First-principles data

hybrid DFT (HSE06) run on Na4MgWO6 (C2) finished: theoretical electronic band gap = 5.1 eV
DFT (r2SCAN) run on Rb3BSe3 (P63/m), (11-22) face finished: surface energy per unit area = 0.2 J/m2